First-principles data

compound  case  theory  remark  transition-state energy relative to that on the clean surface, both referenced to the gas phase [eV]
reaction Ir(CH2CHCHCH2)(Cp)* → Ir(CH2CHCHCH2)* + (Cp)* on Ir(111) precovered with 7.4 O per nm²  surface cell area 1.61 nm²  optB88-vdW//rev-vdW-DF2  the same calculation in rev-vdW-DF2 missed its lab check on clean surfaces' barriers; DFT didn't follow the whole path; the clean surface's value is doubtful; it binds differently on the clean surface  0.08
reaction Rh(cod)(Cp)* → Rh(Cp)* + cod* on Rh(111) precovered with 7.6 O per nm²  1.57 nm² cell, cod: 1,5-cyclooctadiene  rev-vdW-DF2  this method missed its lab check on clean surfaces' barriers; the layer has a lower arrangement that the search missed; the saddle has no imaginary mode on a rigid slab; the search may have missed a lower arrangement of the layer; DFT didn't follow the whole path; the clean surface's value is doubtful  0.38
loss of one H atom from adsorbed HCOOH to the Mo(110) surface, leaving HCOO* and H*, at a C6H6 precoverage of 1.7 per nm²  surface cell area 1.75 nm²  r2SCAN+rVV10//rev-vdW-DF2  the same calculation in rev-vdW-DF2 missed its lab check on clean surfaces' barriers; the clean surface's cell may differ in width  -0.09
reaction Cu(dmap)2* → Cu(dmap)* + dmap* on Al-terminated θ-CuAl2(001) precovered with 5.5 CH3 per nm²  1.83 nm² cell, dmap: 1-dimethylamino-2-propoxide  optB88-vdW//rev-vdW-DF2  the same calculation in rev-vdW-DF2 missed its lab check on clean surfaces' barriers; the surface itself rearranges; the layer rearranges into a higher form than its reference, and a lower one may exist; the clean surface's value is doubtful  1.08
reaction Ru(Me-amd)2(CO)2* → Ru(Me-amd)2(CO)* + CO* on Ru(0001) precovered with 3.8 NH per nm²  1.59 nm² cell, Me-amd: N,N'-dimethylacetamidinate  optB88-vdW//rev-vdW-DF2  the same calculation in rev-vdW-DF2 missed its lab check on clean surfaces' barriers; the clean surface was searched harder than the layer; it binds differently on the clean surface  1.06
cleavage of SiH2I2* into SiH2I* + I* on a NbSi2(10-12) slab terminated by Si and pre-covered by 7.8 CH3 per nm²  surface cell area 1.53 nm²  RPBE//rev-vdW-DF2  the saddle has no imaginary mode on a rigid slab; the surface itself rearranges; the layer rearranges into a higher form than its reference, and a lower one may exist; may include a further rebuilding of the surface; an earlier saddle may be higher; it binds differently on the clean surface  2.62